First-principles data

formula & space group & case & method & remark & result \\
\hline
orthorhombic IrV$_2$B$_2$ & Pnnm & r2SCAN-optimized geometry with lattice parameters c < a < b & LAK & - & product of bulk resistivity and electron mean free path for current along a, with constant mean free path 19.9 ×10⁻¹⁶ Ω m²; ρ₀λ product along b (constant mean free path approximation) 14.3 ×10⁻¹⁶ Ω m²; c-axis ρ₀λ figure of merit in the constant-mean-free-path approximation 9.82 ×10⁻¹⁶ Ω m²; ρλ product (constant mean free path, from the direction-averaged conductivity) 13.5 ×10⁻¹⁶ Ω m² \\
amorphous SiO2 with 1.4 free OH per nm² & - & etch step (*O)3SiF + HF(g) + HF(g) → (*O)2SiF2 + *OH + HF(g) (HF breaking the Si-O back bond, with a second HF as the proton's relay), at the Si that starts bonded to F at 1.58, O at 1.62, O at 1.64 and O at 1.66 Å, whose 1.66 Å bond breaks, 1.45 nm² cell & r²SCAN+rVV10 & one patch of a glass that a learned potential made; one site of one small amorphous model; the surface is metastable, as it has a lower form & ΔE$_{ZPE}$ of the transition state vs. separated reactants 0.07 eV; zero-point correction ΔE$_{ZPE}$ to the energy of reaction from isolated reactants to isolated products 0.11 eV \\
CH$_3$(ads) on Mo(321) & - & simulation cell of 1.11 nm² in the surface plane & rev-vdW-DF2 & - & mean energy of adsorption per adsorbed species at 10.8 nm⁻² (more negative = stronger binding, zero = unbound) -2.17 eV \\
gas-phase dissociative electron attachment e⁻ + SiH3(StBu) → SiH2(StBu)⁻ + H & - & - & ωB97M-V//ωB97X-D3(BJ) & not checked against measurements & 0 K thermochemical threshold energy 2.03 eV \\
gas-phase reaction AlMe2(OCH2CF3) → AlMe2 + OCH2CF3 & - & - & a collision-limit estimate on PBE0-D3(BJ) & not checked against measurements & upper bound on log10(k∞/s⁻¹) at 200 °C -33.4; upper bound on log10(k∞/s⁻¹) at 300 °C -24.2; upper bound on log10(k∞/s⁻¹) at 400 °C -17.7 \\
gaseous S2F2 & - & name: disulfur difluoride & ωB97M-V//ωB97X-D3(BJ) & - & E(cation, optimized) − E(cation, neutral geometry) -0.68 eV \\
the reaction Ti(CH3CH(CH3)OH)(NH)* → Ti(NH)* + CH3CH(CH3)OH* on N/Ti-terminated TiN(100) & - & - & optB88-vdW//rev-vdW-DF2 & the same calculation in rev-vdW-DF2 missed its lab check & intrinsic activation energy of the surface step, from the adsorbed reactant 0.91 eV \\
clean W(110) & - & C atom (in C8H8O2Ru; bonded to O and Ru, and to 3 W of the surface; one of 2 alike) of reacted tricarbonyl(1,3-cyclohexadiene)ruthenium (split into C8H8O2Ru (on W) and CO (on W)), areal coverage of 0.88 per square nanometer & r²SCAN on r²SCAN+rVV10 geometries & other products may be lower & net Bader charge of the carbon atom in the ground state -0.10 e; atoms-in-molecules (AIM) charge on C with the core vacancy present and its charge counted -0.66 e; gain in QTAIM electron population of the adsorbate due to the core hole (exaggerates the charge transfer) 1.05; peak-to-peak variation of the initial-state carbon 1s shift among like atoms 0.18 eV \\
polar orthorhombic (Pca21) HfO2 with Mg on 3.12% of the cation sites and compensating vacancies on 1.56% of the O sites & - & (001) film at -1% biaxial strain, one quasi-random Hf31MgO63 cell, uniform polarization reversal through the tetragonal structure & r²SCAN+rVV10 & not checked against measurements & ferroelectric switching barrier 72.5 meV per formula unit; end-point energy difference of the switching path (final minus initial) at fixed dopant arrangement 10.5 meV per formula unit; P$_s$ = ΔP/2 along the c axis 53.1 μC/cm2 \\
amorphous In-Ga-Zn-O (In:Ga:Zn = 2:1:2) & - & Ga atom (bonded to 4 O; 3.35 Å from the defect) at an O vacancy holding one H (charge -1; as H on metal; the missing O was bonded to 3 In and 1 Ga; nearest metals Ga at 1.6 Å, In at 2.2 Å, In at 2.4 Å, In at 2.5 Å and Ga at 3.4 Å) & r²SCAN & such values missed their lab check; a learned potential made the glass; it may ionize in a larger cell; metals trap two of the electrons, and in HSE06 such forms are almost never as stable as charge +1; includes a lasting rearrangement of the glass & ⁷¹Ga quadrupole coupling C_Q (eQV_zz/h) 21.1 MHz; quadrupolar asymmetry parameter η$_Q$ 0.78 \\
(La, Si)-codoped Hf$_{0.5}$Zr$_{0.5}$O$_2$ in the antipolar Pbca structure (6.25% and 3.12% cation substitution, respectively, with compensating vacancies at 1.56% of O sites) & - & fully relaxed Zr$_{15}$Hf$_{14}$La$_2$SiO$_{63}$ supercell, one special quasi-random structure & DFT-LDA & not checked against measurements & shortest pseudocubic lattice parameter 4.992 Å; median of the three pseudocubic lattice parameters 5.060 Å; largest pseudocubic lattice parameter 5.196 Å \\
amorphous In-Ga-Zn-O (In:Ga:Zn = 4:2:3) & - & In atom (with a share of the trapped electrons; neighbours O at 2.11, 2.11 and 2.23 Å; nearest metal In at 2.80 Å; 2.76 Å from the defect) at interstitial H (charge -1; as a hydroxyl; nearest metals In at 2.6 Å, In at 2.7 Å, In at 2.8 Å, In at 2.8 Å and Zn at 3.1 Å) & LAK ΔSCF on r²SCAN geometries & not checked against measurements; a learned potential made the glass; it may ionize in a larger cell; metals trap two of the electrons, and in HSE06 such forms are almost never as stable as charge +1; includes a lasting rearrangement of the glass; without the cell's charged background, about 0.2 eV higher per unit of positive charge & ΔE$_B$(In 3d) with respect to the pristine-film In average -0.43 eV \\
hexagonal ordered ZrSb$_{0.5}$P$_{0.5}$ & P6$_3$/mmc & structure optimized with r2SCAN & LAK & - & ballistic conductance per unit area across the (0001) plane 0.164 ×10¹⁵ S/m²; ballistic conductance per unit area across the (10$\bar{1}$0) plane 0.202 ×10¹⁵ S/m²; ballistic conductance per unit area across the (11$\bar{2}$0) plane 0.206 ×10¹⁵ S/m²; ballistic conductance per unit area across the (10$\bar{1}$1) plane 0.202 ×10¹⁵ S/m² \\
orthorhombic Al$_6$Fe & Cmcm & after r2SCAN structural relaxation, unit cell with b < a < c & r²SCAN + Boltzmann transport with a constant relaxation time & this method missed its lab check on Hall coefficients for a constant mean free path; a component's sign depends on the scattering that is assumed; so anisotropic that a polycrystal's value can lie far from the mean & ordinary Hall coefficient R$_0$ at 295 K in a weak field parallel to a (negative for electron-like carriers) 0.234 ×10⁻¹⁰ m³/C; low-field Hall coefficient R$_0$ for H ∥ b at T = 295 K 3.84 ×10⁻¹⁰ m³/C; ordinary Hall resistivity per unit field ρ$_H$/B at 295 K for weak B along c (negative for electron-like conduction) 22.4 ×10⁻¹⁰ m³/C; low-field ordinary Hall constant at 295 K, averaged over field directions (positive if hole-like) 8.83 ×10⁻¹⁰ m³/C \\
elementary step cyclo[CH$_2$CH$_2$CH$_2$CH$_2$CH]* ⟶ cyclo[CH$_2$CH$_2$CH$_2$CHCH]* + H* on the Ni-terminated (100) facet of δ-Ni$_2$Si in the cell setting b < a < c & - & - & optB88-vdW//rev-vdW-DF2 & not checked against measurements & energy of reaction with all species adsorbed separately -0.33 eV \\
orthorhombic Y$_2$B$_3$C$_2$ & Cmmm & r2SCAN cell and atomic positions, with b > c > a & GGA-PBEsol & - & average Fermi velocity 5.98 ×10⁵ m/s \\
surface-hydroxylated m-ZrO$_2$($\bar{1}$11) (4.5 OH_br/nm²) & - & C atom (in C2H7NOZr; bonded to 3 H and N; one of 2 alike) of the adsorbed product of the step (O)2Zr(NMe2)2* + H2O → (O)2Zr(NMe2)(OH)* + HNMe2 (earlier: Zr(NMe2)4 binds at O-H and loses NMe2 as HNMe2, then the grafted group loses NMe2 as HNMe2 to another O-H), areal coverage of 0.75 per square nanometer & PBEsol ΔSCF on r²SCAN+rVV10 geometries & its lab check passed, but had no case like this; the product may have lower forms & C 1s core-electron binding energy (CEBE) from the adsorbate-free substrate's vacuum level on a scale anchored to one measured line 289.69 eV \\
the gas-phase dissociative electron attachment e⁻ + AlCl(OH)2 → AlCl(OH)⁻ + OH & - & - & ωB97M-V//ωB97X-D3(BJ) & not checked against measurements & 0 K thermochemical threshold energy 3.46 eV \\
Rh & Fm-3m & free-standing 1.14 nm thick (100) film, 6 atomic layers, with 6.9 H atoms/nm² adsorbed in an ordered layer on the top face, 300 K, current along [011], by projection on atomic spheres & r²SCAN & - & ballistic conductance fraction on the H adatoms 0.1 %; fraction of the ballistic conductance carried by layer 1 from the top 16.1 %; fraction of the ballistic conductance carried by layer 2 from the top 16.4 %; fraction of the ballistic conductance carried by layer 3 from the top 15.7 %; fraction of the ballistic conductance carried by layer 4 from the top 15.9 %; fraction of the ballistic conductance carried by layer 5 from the top 17.9 % \\
hexagonal gallium mononitride & - & As atom occupying a N lattice site, defect charge q = 0, n$_{def}$ = 1 × 10^20 cm^-3, T = 300 K, RTA solution & PBEsol (partly with r²SCAN force constants) + T-matrix and Boltzmann transport & the same calculation in r2SCAN missed its lab check & vibrational frequency below which modes carry 50% of the phonon heat flux 2.1 THz; phonon MFP Λ at κ$_{cum}$/κ$_L$ = 50% 630 nm \\
substitutional Ag on the Rh site 0.5 Å below the Si-terminated (011) surface of MnP-type RhSi & - & indices refer to a cell with b < a < c & rev-vdW-DF2 & this method missed its lab check on pure metals & E$_f$(Ag_Rh) with respect to solid Ag and Rh 1.55 eV; segregation energy relative to the equivalent site 3.3 Å below the surface (negative if this site is favored) -0.46 eV \\
a-GaZnO (Ga:Zn = 1:1) & - & Ga atom (neighbours O at 1.82, 1.83, 1.83 and 1.88 Å; nearest metal Ga at 3.03 Å; 2.47 Å from the defect) at interstitial H (charge 0; as H on metal; nearest metals Zn at 1.8 Å, Zn at 1.9 Å, Ga at 2.5 Å, Ga at 3.2 Å and Zn at 3.5 Å) & r²SCAN & a learned potential made the glass; the structure isn't a minimum in HSE06; this form is never the stable one in HSE06 & l = 0 component of the spin population in the atom's PAW augmentation sphere -0.002 electrons; p contribution to the atom's net spin in its projector augmented-wave (PAW) sphere -0.004 electrons; net spin of d character in the atom's projector augmented-wave sphere -0.001 electrons \\
zinc-blende BP & F-43m & S on P's site, charge +1, no free-carrier scattering, 1e20 defects/cm³ & r²SCAN + T-matrix and Boltzmann transport & this method missed its lab check on dopants that give free carriers & κ$_{lat}$ at 300 K with boundary scattering (L = 20 nm) 33.3 W m⁻¹ K⁻¹; κ$_{lat}$ at 300 K with boundary scattering (L = 100 nm) 101 W m⁻¹ K⁻¹; κ$_{lat}$ at 300 K with boundary scattering (L = 1000 nm) 257 W m⁻¹ K⁻¹ \\
aqueous species Al(C$_2$H$_3$O$_2$)$_2$(H$_2$O)$_4$⁺ & - & octahedral, singlet, ligand bound by 2 carboxyl O; ligand, in any protonation state: acetate & B3LYP-D4/C-PCM with no outer waters & - & O–H bond length for the most positively charged H 0.972 Å; zero-point energy correction 537.8 kJ/mol; number of atoms coordinated to Al 6 \\